DFT results

Task: estimate the r2SCAN result for K2NaGeOF5 in I4mm (biaxial ε∥ = +1.5%, (110) plane).
Answer: electron effective mass m* 0.58 m_e

Q: What does v2-sregTM give for K2BaCd2S4 in C2/m?
A: The electron effective mass m* is 0.31 m_e.

Task: estimate the rVV10 result for C6H4F8N2O6 in P-1 (+1.6% biaxial strain in the (100) plane).
Answer: energy relative to the unstrained structure 0.512 meV per atom and mean in-plane normal stress in the tension-positive convention 0.410 GPa

Q: What does BLYP give for Nb4ZnAlC2 in P-6m2 (remark: doubtful: it includes the strain energy of another functional's geometry)?
A: The formation energy per atom is -0.48 eV/atom.

Task: estimate the r2SCAN result for Sr2NiCuAs2 in P-6m2.
Answer: calculated energy gap 0.00 eV

Q: What does PET-OMat-S (machine-learned potential) give for UFe5Si3 in P4/mmm?
A: The elastic constant C44 is 124.9 GPa, the Hill-averaged Poisson ratio is 0.237, the polycrystalline longitudinal sound velocity is 6.233 km s⁻¹, the polycrystalline transverse sound velocity is 3.659 km s⁻¹ and the Debye temperature from elastic constants is 515.3 K.

Task: estimate the TPSS result for WO3 in Pm-3m (remark: doubtful: it includes the strain energy of another functional's geometry).
Answer: relative energy E_rel (reference: P21/c structure) 24.03 meV per atom

Task: estimate the PBEsol result for CdVF6 in Fm-3m (spins ferromagnetic).
Answer: cell volume per atom 16.6 Å³ per atom

Q: What does r2SCAN+D3(BJ) give for C2H8IN in C2/m (4.5 GPa)?
A: The cell length a is 9.519 angstrom, the cell parameter along the b axis is 9.196 angstrom, the lattice parameter c is 5.116 angstrom, the calculated density is 2.676 g/cm^3, the mean nearest-neighbour (NN) spacing is 1.181 angstrom and the d_min(H–first shell) is 1.039 angstrom.

Task: estimate the BEEF-vdW result for Pt4Au2InGa in P4/mmm.
Answer: calculated energy gap 0.00 eV

Task: estimate the PBEsol result for Pt2B in Pnnm (8 GPa).
Answer: mean density of states in a window of roughly ±0.2 eV centred on EF 0.248 states/eV per atom

Task: estimate the PBEsol result for Tl3PoF in Pm-3m.
Answer: formation energy per atom -0.74 eV/atom

Task: estimate the r2SCAN result for Cr3PtAu4 in P2/m (under uniaxial strain of +2.4% in the [100] direction, other dimensions fixed).
Answer: total magnetic moment per atom 0.00 Bohr magnetons per atom

Task: estimate the r2SCAN result for Ti2ScN in R-3m (at the lattice parameters of Ti2GaN).
Answer: mean density of states in a window of roughly ±0.2 eV centred on EF 0.854 states/eV per atom, ⟨vF⟩ 2.581 10⁵ m/s, polycrystalline shear modulus in the Voigt-Reuss-Hill approximation 70.00 GPa, isotropic Young's modulus in the Voigt–Reuss–Hill (VRH) scheme 187.0 GPa, elastic constant C11 361.9 GPa and elastic constant C12 102.4 GPa

Task: estimate the EAM (force field) result for Ag8Ni in I4/mmm (under biaxial strain of +3% in the (001) plane, other dimensions fixed).
Answer: energy relative to the unstrained structure 19.70 meV per atom and mean in-plane normal stress in the tension-positive convention 5.840 GPa

Q: What does HSE06+D3 give for S in C2/c (at 4 GPa)?
A: The longest S bond length in the first coordination shell is 2.050 angstrom and the ΔV/V is -23.57 %.

Task: estimate the MACE-MPA-0 (machine-learned potential) result for Li4CdN2 in C2/m (+2.4% biaxial strain in the (0001) plane).
Answer: cell volume per atom 11.9 Å³ per atom

Q: What does r2SCAN give for W2MoCo3 in Pmm2 (6 GPa)?
A: The cell volume per atom is 12.7 Å³ per atom.

Q: What does r2SCAN give for Al5Ga3As6Sb2 in Cm?
A: The cell length a is 13.47 angstrom, the cell parameter along the b axis is 8.176 angstrom, the lattice parameter c is 9.775 angstrom, the calculated density is 4.412 g/cm^3, the mean nearest-neighbour (NN) spacing is 2.479 angstrom and the conventional-cell β is 133.5 degrees.

Task: estimate the PBEsol result for PbZrN2 in R-3m.
Answer: elastic constant C33 318.7 GPa, elastic constant C44 77.85 GPa, Hill-averaged Poisson ratio 0.246, polycrystalline longitudinal sound velocity 5.578 km s⁻¹, polycrystalline transverse sound velocity 3.237 km s⁻¹ and Debye temperature from elastic constants 438.6 K

Q: What does PET-OMAD-S (machine-learned potential) give for InGaAl5P7 in R3m?
A: The polycrystalline shear modulus in the Voigt-Reuss-Hill approximation is 40.35 GPa, the isotropic Young's modulus in the Voigt–Reuss–Hill (VRH) scheme is 103.5 GPa, the elastic constant C11 is 140.7 GPa, the elastic constant C12 is 52.20 GPa, the elastic constant C13 is 43.24 GPa and the elastic constant C33 is 153.0 GPa.

Q: What does LDA give for MnPdNi4 in F-43m (moments aligned ↑↑↓↓)?
A: The mean density of states in a window of roughly ±0.4 eV centred on EF is 1.344 states/eV per atom, the maximum site-projected spin moment is 3.446 μB and the energy difference ΔE with respect to the FM-initialised solution is 8.469 meV per Mn atom.

Task: estimate the HISS result for IrCu4Ag in P3m1 (+1% uniaxial strain along [11-20]).
Answer: calculated energy gap 0.00 eV

Q: What does BLYP give for Rh3PtCu4 in P2/m (8 GPa)?
A: The calculated energy gap is 0.00 eV.

Task: estimate the PBEsol result for Ta3Ru in P4/mmm.
Answer: mean density of states in a window of roughly ±0.2 eV centred on EF 0.440 states/eV per atom and ⟨vF⟩ 5.531 10⁵ m/s

Task: estimate the optPBE-vdW result for KBaMo6Se6 in P-6 (at the lattice parameters of KBaMo6Te6).
Answer: mean density of states in a window of roughly ±0.4 eV centred on EF 0.408 states/eV per atom

Experiment gives Fe2O3 (α, R-3c) at ambient pressure an ordered moment of 4.9 μB (for Fe).
Task: estimate the r2SCAN+rVV10 result for alpha-Fe2O3 in R-3c (at 5 GPa) (remark: doubtful: the run may have ended in a false, metastable or unconverged electronic or spin state).
Answer: mean density of states in a window of roughly ±0.2 eV centred on EF 0.956 states/eV per atom, spin polarization around the Fermi energy -34.90 % and maximum site-projected spin moment 2.808 μB

Q: What does r2SCAN give for ThMn12-type LaFe12?
A: The calculated energy gap is 0.00 eV.

Task: estimate the PET-OMat-S (machine-learned potential) result for Ba2PdS in Fd-3m.
Answer: formation energy per atom -1.21 eV/atom

Q: What does PET-OMat-S (machine-learned potential) give for CsAg2TlSe2 in P-3m1?
A: The cell volume per atom is 30.3 Å³ per atom.

Task: estimate the r2SCAN+D3(BJ) result for CdSnO2 in Pmm2.
Answer: cell volume per atom 16.7 Å³ per atom

Task: estimate the r2SCAN result for CeIrAl4Ga2 in P4/mmm.
Answer: cell length a 4.221 angstrom, lattice parameter c 8.201 angstrom, calculated density 6.589 g/cm^3, mean nearest-neighbour (NN) spacing 2.567 angstrom, d_min(Al–first shell) 2.515 angstrom and longest Al bond length in the first coordination shell 2.984 angstrom